First-principles data

[HSE06 on r2SCAN geometries] amorphous In-Ga-Zn oxide (In:Ga:Zn = 5:1:3), O atom (bonded to 2 In and 2 Zn; 3.30 Å from the defect) at an O vacancy (charge +2; the missing O was bonded to 2 In and 1 Zn; nearest metals Zn at 2.2 Å, In at 2.3 Å, In at 2.7 Å, Zn at 3.2 Å and In at 3.3 Å) (remark: such values missed their lab check; a learned potential made the glass): ¹⁷O quadrupolar coupling constant C_Q = 5.54 MHz
[r2SCAN] amorphous InGaZnO_x (In/Ga/Zn molar ratio 2/1/1), O atom (bonded to 2 In and 1 Ga; 3.74 Å from the defect) at interstitial H (charge -1; as H on metal; nearest metals Ga at 1.8 Å, In at 2.0 Å, Zn at 2.5 Å, In at 3.1 Å and Ga at 3.2 Å) (remark: such values missed their lab check; a learned potential made the glass; usually not the lowest form at this charge): ¹⁷O quadrupolar coupling constant C_Q = 4.32 MHz, quadrupole asymmetry parameter η = 0.49